As_Si defect near the polar-face SiO2/4H-SiC interface, 2.5 Å into the amorphous SiO2 from interface 2, the C face, (000-1), of 4H-SiC against SiO2, at a site bonded to 1 C + 3 O; hybrid DFT (HSE06) (remark: one site in one model; this method missed its lab check); vertical level above valence band of 4H-SiC (charge 0 to -1): 2.84 eV; relaxation energy after the vertical transition (charge 0 to -1): 0.59 eV; vertical level above valence band of 4H-SiC (charge -1 to 0): 1.65 eV; relaxation energy after the vertical transition (charge -1 to 0): 0.60 eV; mass-weighted displacement ΔQ between the charge states (0/-1): 1.7 amu^½ Å